Calculated properties

| Formula | Symmetry | Case | Method | Remark | Result |
|---|---|---|---|---|---|
| HfZrO₄ | Pc, monoclinic | C on the O site complexed with a H interstitial defect, on the O sublattice with 2 Hf and 2 Zr neighbours, average bond length 2.19 Å, total magnetization 1 μB for q = -2 and 0 μB for q = -3, in a metastable structure at q = -2 | HSE06 + one-dimensional multiphonon theory | one charge is never the lowest (negative U); the host also self-traps holes; from an extrapolated curve; other routes probably dominate; such values missed their lab check badly, and real capture can be far faster | σ_p(T = 300 K) for direct multiphonon capture of a hole at a defect of charge -3 1.7e-24 cm²; σ_p(T = 450 K) for direct multiphonon capture of a hole at a defect of charge -3 2.4e-23 cm²; hole trapping coefficient at 300 K via direct multiphonon emission, trap charge state -3 prior to capture 1.3e-17 cm³/s; thermal activation energy of σ_p near 300 K, hole capture by the defect in charge state -3 0.13 eV |
| amorphous mixed oxide of indium, gallium and zinc in the atomic proportions 2:1:3 | - | O atom (bonded to 2 In, 1 Ga and 1 Zn; to 1 In, 1 Ga and 1 Zn without the defect; 2.33 Å from the defect) at an O vacancy with one H 2.2 Å away (charge -1; as H on metal; the missing O was bonded to 1 Ga and 2 Zn; the metals nearest to the vacant site are In at 1.6 Å, In at 1.8 Å, Ga at 2.5 Å, Zn at 2.6 Å and Zn at 3.2 Å) | DFT (r2SCAN) | such values missed their lab check; a learned potential made the glass; the structure isn't a minimum in HSE06; metals trap two of the electrons, and in HSE06 such forms are almost never as stable as charge +1; includes a lasting rearrangement of the glass | ¹⁷O quadrupolar coupling constant C_Q 2.15 MHz; EFG asymmetry parameter η 0.15 |
| surface reaction Si₂Cl₆(ad) → SiCl₂SiCl₃(ad) + Cl(ad) on the Si termination of C54-TiSi₂(111) in the presence of 8.8 preadsorbed Br atoms per nm² | - | periodic surface cell of 1.36 square nanometres | harmonic transition-state theory on rev-vdW-DF2 | this method missed its lab check on clean surfaces' barriers; the surface itself rearranges; the layer rearranges into a lower form than its reference; the layer has a lower arrangement that the search missed; the barrier may be too high, as the path starts above the reactants' lowest state; counts from the reactant's rearranged layer; the top may be too high, as its layer is in a higher form than the reactant's; the search may have missed a lower arrangement of the layer; may include a further rebuilding of the surface; the layer is metastable; the barrier may be too low, as DFT didn't follow the whole path; may be too fast, as any rise to the separated fragments isn't counted | log10 of the rate constant of the forward reaction in s⁻¹ at 200 °C -18.8; log10 of the rate constant of the forward reaction in s⁻¹ at 300 °C -13.2; log10 of the rate constant of the forward reaction in s⁻¹ at 400 °C -9.3 |
| a-In-Zn-O (cation ratio In:Zn = 1:5) | - | O atom (bonded to 1 In and 3 Zn at 1.96 to 2.12 Å), defect-free, melt-quenched sample 6 | HSE06 on r2SCAN geometries | such values missed their lab check; a learned potential made the glass; the sign means little, as η is near 1 | ¹⁷O quadrupolar coupling constant C_Q 1.05 MHz |
| α-Al₂O₃ | R3̄c, rhombohedral | Ca on the Al site complexed with N on the O site, charge +1, spin 1/2, about C1 symmetry, nucleus: O with 3 Al at 1.85 to 2.13 Å, 2.18 Å from the atom with the most spin | r2SCAN on HSE06 geometries | this charge is never the stable one; in a test radical the isotropic part was over 25% off the all-electron value | isotropic hyperfine parameter a for ¹⁷O -104 MHz; ¹⁷O dipolar hyperfine coupling T (A∥ = a_iso + 2T) -42.6 MHz |
| S diffusion along the Σ19 (331)[1-10] symmetric tilt grain boundary in fcc Cu | - | - | DFT (r2SCAN) | this method missed its lab check | diffusion activation energy along [11̄0], including any defect formation 0.47 eV; diffusion activation energy along [116̄], including any defect formation 0.99 eV; minimum activation energy over directions, referenced to bulk diffusion -1.00 eV; segregation-corrected activation energy difference, Q_gb + E_seg − Q_bulk (easiest direction) -1.66 eV |
| zinc-blende ZnS | F-43m | Ir on Zn's site | DD-RSH-CAM | a charge may not be stable | lowest stable charge state -2 e |
| Mo₂C | Pbcn, orthorhombic | Mn interstitial migration, a < c < b | RPBE on r2SCAN geometries | - | magnetic moment of the manganese atom in the minimum-energy configuration 1.05 μ_B |
| the aqueous cleavage of the Si-Ge bond of SiH2(GeH3)-GeH3 (a cluster model of SiGe) by F⁻ | - | 6 further explicit waters, etchant at 1 mol/L, associative path | r2SCAN-D4/SMD//B3LYP-D4 | this method missed its lab check; no saddle was found, so a constrained structure stands in for it | free energy of the second transition state (Si–Ge bond breaking) relative to the isolated reactants at 25 °C 76.3 kJ mol⁻¹; Gibbs energy ΔG of transition state 3 (silicon–oxygen bond formation) at 25 °C with respect to the reactants at infinite separation 76.5 kJ mol⁻¹ |
| amorphous mixed oxide of indium, gallium and zinc in the atomic proportions 3:2:1 | - | O atom (bonded to 1 In, 1 Ga and 1 Zn at 1.84 to 2.15 Å), defect-free, melt-quenched sample 7 | DFT (r2SCAN) | such values missed their lab check; a learned potential made the glass | ¹⁷O quadrupolar coupling constant C_Q 4.02 MHz; EFG asymmetry parameter η 0.50 |
| bare RuO2(110) | - | ordered monolayer of the carboxylic acid C7H6O2 (R-COOH → RCOO* + H*, R = phenyl, H* on a surface anion), 3.4 molecules per nm², 2 per cell | BEEF-vdW on rev-vdW-DF2 geometries | not checked against measurements; r2SCAN+rVV10's magnetism here may be an artefact | work function of the bare surface 5.79 eV |
| zincblende SiGe | F4̄3m, cubic | Ag on the Si site, ordered alloy, total magnetic moment 1 μB for q = 0 and 2 μB for q = -1 | DD-r2SCAN | the spin is unsure; such values missed their lab check | E(q = 0, R_eq of q = -1) − E(q = 0, R_eq of q = 0) 0.08 eV; Huang-Rhys parameter for charge state 0, from the relaxed geometry of charge state -1 5.3; effective vibrational energy ħΩ of the charge 0 state along the 0/-1 configuration coordinate 15 meV; E(q = -1, R_eq of q = 0) − E(q = -1, R_eq of q = -1) 0.08 eV; Huang-Rhys parameter for charge state -1, from the relaxed geometry of charge state 0 4.8; effective vibrational energy ħΩ of the charge -1 state along the 0/-1 configuration coordinate 16 meV |
| F-43m AlP containing 7.6×10²⁰ cm⁻³ of Zn_Al defects (3.12% of Al sites) | - | non-SOC calculation, ordered array of neutral impurities, host at its undoped r2SCAN lattice constants | HSE06 on r2SCAN geometries | this method missed its lab check | hole optical effective mass 0.619 m_e; bare plasma frequency ω_p 1.30 eV |
| interstitially incorporated Co in amorphous SrTiO₃ | - | charge state 0, averaged over cells | HSE06 on r2SCAN geometries | not checked against measurements; a learned potential made the glass; charge or spin leaves the guest in some cells | migration energy barrier to a distance of 10 Å, referenced to the lowest site 1.16 eV |
| polar orthorhombic (Pca21) ZrO₂ with La on 3.12% of the cation sites and H on 1.56% of the anion sites | - | σ = 0, one Zr₃₁LaO₆₃H SQS supercell, coherent polarization reversal with polar/spacer layer exchange | DFT (LDA) | the same calculation in r2SCAN+rVV10 missed its lab check; real films switch at far lower fields | E_c (intrinsic, max. path slope, forward) 9.7 MV/cm; intrinsic coercive field from the maximum slope of the switching path, backward 9.0 MV/cm |
| amorphous Ga₂O₃ (a-Ga₂O₃) | - | Ga atom (with a share of the trapped electrons; neighbours O at 1.87, 1.96 and 2.02 Å; nearest metal Ga at 2.53 Å; 5.79 Å from the defect) at interstitial H (charge -1; as a hydroxyl; nearest metals Ga at 2.5 Å, Ga at 2.5 Å, Ga at 2.7 Å, Ga at 2.9 Å and Ga at 3.1 Å) | HSE06 ΔSCF on r2SCAN geometries | not checked against measurements; a learned potential made the glass; metals trap two of the electrons; without the cell's charged background, about 0.2 eV higher per unit of positive charge | E_B(Ga 2p) − ⟨E_B(Ga 2p, defect-free film)⟩ -0.66 eV |
| bare bixbyite In2O3(111) | - | Zr atom (in Cl3Zr; bonded to 3 Cl, and to 3 O of the surface) of reacted ZrCl4 (split into Cl3Zr (on In and O) and Cl (on In)), coverage 0.56 per nm² | PBEsol ΔSCF on r2SCAN+rVV10 geometries | its lab check passed, but had no case like this; its calibration, in a metal, may not carry over; other products may be lower; less sure for a transition metal in a compound | Zr 3d5/2 core ionization energy (relative to the vacuum level of the surface with no adsorbate, calibrated using one experimental peak) 187.02 eV |
| α-cristobalite SiO2(101) with 4.9 single silanols per nm² | - | band of the O-H stretch of weakly hydrogen-bonded OH bonded to Si (the higher in wavenumber of 2 such; 2 modes per cell) at the reacting site before the step O-H* + Hf(MeCp)2Me(OMe) → O-Hf(MeCp)Me(OMe)* + MeCpH, 1.6 nm² cell | DFT (PBEsol) | - | mean length of the bonds involved in the stretch 0.979 Å |
| Ti-doped polar orthorhombic HfO₂ (Pca2₁) with Ti on 12.5% of cation sites | - | (111) film, biaxial strain ε = -2%, one Hf₂₈Ti₄O₆₄ quasirandom cell, lowest-lying unconstrained +P to −P path found, 32 f.u. | DFT (r2SCAN) | not checked against measurements | transition-state energy for polarization switching, relative to the initial polar state 22.9 meV per formula unit |
| Rh(3 2 0) slab | Fm3̄m, cubic | miscut from (110), without reconstruction | LDA on rescaled PBEsol geometries | not checked against measurements | surface energy γ 3.22 J/m² |
| gaseous GaI3 | - | name: gallium triiodide | G0W0@ωB97X-D3(BJ)//ωB97X-D3(BJ) | not checked against measurements | binding energy of the occupied level numbered 8 from the HOMO, degenerate sets counted once 27.7 eV |
| a-In-Ga-O (cation ratio In:Ga = 2:1) | - | Ga atom (bonded to 5 O at 1.86 to 2.01 Å), defect-free, melt-quenched sample 4 | HSE06 on r2SCAN geometries | such values missed their lab check; a learned potential made the glass | ⁷¹Ga QCC (C_Q) -16.4 MHz |
| hydroxylated wz-ZnO(0001) (5.6 μ-OH nm⁻²) | - | C atom (in C8H24N4Ta; bonded to 3 H and N; one of 8 alike) of the adsorbed product of the step O-H* + Ta(NMe2)5 → O-Ta(NMe2)4* + HNMe2, adsorption density 0.92 nm⁻² | r2SCAN ΔSCF on r2SCAN+rVV10 geometries | not checked against measurements; the slab has an unscreened polarization field; the product may have lower forms | ΔE_b C 1s relative to C bonded to 3 H and N in PDMAT vapor -2.38 eV; initial-state part of the C 1s shift (relative to C bonded to 3 H and N in gaseous Ta(NMe2)5) -1.32 eV; final-state (screening) part of the C 1s shift (relative to C bonded to 3 H and N in gaseous Ta(NMe2)5) -1.06 eV |
| wurtzite AlN doped with Si (6.25% of cation sites), charge-compensated by cation vacancies (2.08% of cation sites) | - | (0001) film, -3% biaxial strain, Al₄₄Si₃N₄₈ SQS cell, homogeneous polarization switching via the h-BN-like structure | DFT (PBEsol) | not checked against measurements | transition-state energy for polarization switching, relative to the initial polar state 599.9 meV per formula unit; ΔE between final and initial polarization states, E_final − E_initial, with dopants kept on their original sites -0.2 meV per formula unit; P_sp (half the switching charge along c) 150.7 μC/cm2 |